Computed values

According to an optimally tuned hybrid (PBE-based), ordered LaSe1.75S0.25 [P1] has a tuned share of exact exchange at short range of 32.6 % and a spread of the Wannier function that it's tuned on of 2.92 Å².
At the an optimally tuned hybrid (PBE-based) level, HfZrO4 [P21/c] shows a tuned share of exact exchange at short range of 26.7 % and a spread of the Wannier function that it's tuned on of 1.14 Å².
At the an optimally tuned hybrid (PBE-based) level, ZrSnO4 [Cmmm] shows a tuned share of exact exchange at short range of 25.2 % and a spread of the Wannier function that it's tuned on of 0.95 Å².
At the an optimally tuned hybrid (PBE-based) level, Ba2Ta2O7 [Cmcm] shows a tuned share of exact exchange at short range of 24.9 % and a spread of the Wannier function that it's tuned on of 1.43 Å².
At the an optimally tuned hybrid (PBE-based) level, CsH2PO2 (cesium hypophosphite) [Pnma] shows a tuned share of exact exchange at short range of 37.2 % and a spread of the Wannier function that it's tuned on of 2.14 Å².
According to an optimally tuned hybrid (PBE-based), CsMgAlF6 [Imma] has a tuned share of exact exchange at short range of 47.3 % and a spread of the Wannier function that it's tuned on of 0.58 Å².
At the an optimally tuned hybrid (PBE-based) level, ordered Sc0.25Ga0.75N [Cm] shows a tuned share of exact exchange at short range of 19.9 % and a spread of the Wannier function that it's tuned on of 1.66 Å².
According to an optimally tuned hybrid (PBE-based), FeSi-type ruthenium monosilicide [P2_13] has a tuned share of exact exchange at short range of 4.7 % and a spread of the Wannier function that it's tuned on of 3.82 Å².
According to an optimally tuned hybrid (PBE-based), BiCdO2Cl [P21/m] has a tuned share of exact exchange at short range of 20.9 % and a spread of the Wannier function that it's tuned on of 1.56 Å².
According to an optimally tuned hybrid (PBE-based), Mg2CdZn2S5 [Imm2] has a tuned share of exact exchange at short range of 29.7 % and a spread of the Wannier function that it's tuned on of 2.77 Å².
According to an optimally tuned hybrid (PBE-based), ZnInGaO4 (indium gallium zinc oxide) [R3m] has a tuned share of exact exchange at short range of 25.8 % and a spread of the Wannier function that it's tuned on of 1.00 Å².
According to an optimally tuned hybrid (PBE-based), MgSbF5 [P21/c] has a tuned share of exact exchange at short range of 47.1 % and a spread of the Wannier function that it's tuned on of 4.59 Å².
At the an optimally tuned hybrid (PBE-based) level, K4BeAs2 [R-3m] shows a tuned share of exact exchange at short range of 32.7 % and a spread of the Wannier function that it's tuned on of 3.43 Å².
According to an optimally tuned hybrid (PBE-based), In2AlN3 [P6_3mc] has a tuned share of exact exchange at short range of 19.2 % and a spread of the Wannier function that it's tuned on of 2.25 Å².
According to an optimally tuned hybrid (PBE-based), GeSi2O6 [C2] has a tuned share of exact exchange at short range of 35.0 % and a spread of the Wannier function that it's tuned on of 1.43 Å².
At the an optimally tuned hybrid (PBE-based) level, Ag2BeSiTe4 [I-4] shows a tuned share of exact exchange at short range of 32.1 % and a spread of the Wannier function that it's tuned on of 3.19 Å².
At the an optimally tuned hybrid (PBE-based) level, K2BaSnTe4 [I-42m] shows a tuned share of exact exchange at short range of 35.3 % and a spread of the Wannier function that it's tuned on of 3.00 Å².
According to an optimally tuned hybrid (PBE-based), AgZn3GaS5 [P1] has a tuned share of exact exchange at short range of 31.4 % and a spread of the Wannier function that it's tuned on of 2.08 Å².
According to an optimally tuned hybrid (PBE-based), MgGaF5 [C222_1] has a tuned share of exact exchange at short range of 44.4 % and a spread of the Wannier function that it's tuned on of 0.60 Å².
According to an optimally tuned hybrid (PBE-based), beta-lanthanum disulfide has a tuned share of exact exchange at short range of 29.7 % and a spread of the Wannier function that it's tuned on of 2.58 Å².
According to an optimally tuned hybrid (PBE-based), perovskite yttrium scandate has a tuned share of exact exchange at short range of 27.0 % and a spread of the Wannier function that it's tuned on of 1.19 Å².
At the an optimally tuned hybrid (PBE-based) level, orthorhombic zinc monoarsenide shows a tuned share of exact exchange at short range of 23.3 % and a spread of the Wannier function that it's tuned on of 4.49 Å².
According to an optimally tuned hybrid (PBE-based), CsBSe3 [P2_1/c] has a tuned share of exact exchange at short range of 36.8 % and a spread of the Wannier function that it's tuned on of 2.88 Å².
According to an optimally tuned hybrid (PBE-based), BaPbSi2O6 [P2_1] has a tuned share of exact exchange at short range of 34.4 % and a spread of the Wannier function that it's tuned on of 1.38 Å².